First-principles data

ZnFe (space group Pm$\bar{3}$m, no. 221) by RPA@PBEsol (remark: doubtful: it includes the strain energy of another functional's geometry) → energy of formation 0.1 eV/atom
Pb$_3$BeSTe$_3$ (space group R3m, no. 160) by DFT (LDA) → energy of formation -0.2 eV/atom
KLiSO$_4$ (space group I$\bar{4}$, no. 82) by r²SCAN+D3(BJ) → energy of formation -2.1 eV/atom
SnW$_2$SeS$_4$Te (space group Cm, no. 8) by rVV10 → energy of formation -0.4 eV/atom
Al$_2$IrMo$_3$Ta$_2$ (space group P4mm, no. 99) by DFT-r2SCAN → energy of formation -0.3 eV/atom
TiRh (space group Cmmm) by DFT (LDA) (remark: doubtful: it includes the strain energy of another functional's geometry) → energy of formation -0.8 eV/atom; vs experiment: TiRh (phase not stated): formation enthalpy = -143 kJ/mol, or -0.741 eV/atom (calorimetry at 1400 K, high-temperature mixing calorimetry)
ScCuSnS3 (space group P21/m) by PET-OMAD-S (machine-learned potential) → energy of formation -1.1 eV/atom
SnHfGe$_2$O$_8$ (space group Cmmm, no. 65) by DFT-PBEsol → energy of formation -2.2 eV/atom
AlNiFeTi (space group F$\bar{4}$3m, no. 216) by mBEEF → energy of formation -0.6 eV/atom
Ta$_2$Nb (space group Fd$\bar{3}$m, no. 227) by DFT-PBEsol → energy of formation 0.2 eV/atom
CaIr2BP (space group I4mm) by DFT-PBEsol → energy of formation -0.7 eV/atom
K2NaH2F (space group Cm) by DFT-r2SCAN → energy of formation -1.1 eV/atom
ScCo2Sn (space group Fm-3m) by DFT-PBEsol → energy of formation -0.5 eV/atom
AlAu$_4$Ti (space group Cmmm, no. 65) by r²SCAN+SOC → energy of formation -0.5 eV/atom
SnLi$_2$O$_3$ (space group Cmmm, no. 65) by WC → energy of formation -1.9 eV/atom
Ca$_4$NBiTe (space group Cmcm, no. 63) by PET-OMAD-S (machine-learned potential) → energy of formation -1.3 eV/atom
Hf$_2$TiO$_6$ (space group P$\bar{3}$1m, no. 162) by DFT-PBEsol → energy of formation -3.2 eV/atom
SrCu3Ag2 (space group P6/mmm) by SevenNet-0 (machine-learned potential) → energy of formation -0.1 eV/atom
Ga$_3$AlPBiAs$_2$ (space group Pm, no. 6) by WC (remark: doubtful: it includes the strain energy of another functional's geometry) → energy of formation -0.2 eV/atom
Pt$_5$Ir (space group C2/m, no. 12) by DFT-r2SCAN → energy of formation 0.0 eV/atom
AgMgCl$_3$ (space group R$\bar{3}$, no. 148) by DFT-PBEsol → energy of formation -1.3 eV/atom
TaNi2 (space group I4/mmm) by r²SCAN+rVV10 → energy of formation -0.3 eV/atom
Y2CuZnSb2O2 (space group P-4m2) by MACE-MPA-0 (machine-learned potential) → energy of formation -1.7 eV/atom
Al$_3$Ta$_2$ (space group P4/m, no. 83) by r²SCAN-L → energy of formation -0.3 eV/atom; vs experiment: Al3Ta2 (phase not stated): formation enthalpy = -94.6 kJ/mol (298 K, Knudsen effusion mass spectrometry)
TiAlNb2O8 (space group C222, no. 21) by TM → energy of formation -2.8 eV/atom
Zn$_2$Cd$_3$S$_4$Te (space group R3m, no. 160) by PET-MAD-S 1.6 (machine-learned potential) → energy of formation -0.8 eV/atom
monoclinic Pt$_3$Si by BEEF-vdW → energy of formation -0.5 eV/atom; vs experiment: Pt3Si (phase not stated): formation enthalpy = -211 kJ/mol (298 K)
InRbAsH (space group P3m1, no. 156) by DFT-PBEsol → energy of formation -0.3 eV/atom
YNaPoTe (space group R$\bar{3}$m, no. 166) by PET-MAD-S 1.6+D3(BJ) (machine-learned potential) → energy of formation -1.5 eV/atom
GaIn$_2$AlS$_2$Se$_4$ (space group P1, no. 1) by PET-OMat-S (machine-learned potential) → energy of formation -0.6 eV/atom
SrBaLi$_2$P$_2$ (space group P$\bar{3}$m1, no. 164) by rSCAN (remark: doubtful: it includes the strain energy of another functional's geometry) → energy of formation -1.1 eV/atom
Cr$_2$V (space group I4/mmm, no. 139) by DFT-PBEsol → energy of formation -0.1 eV/atom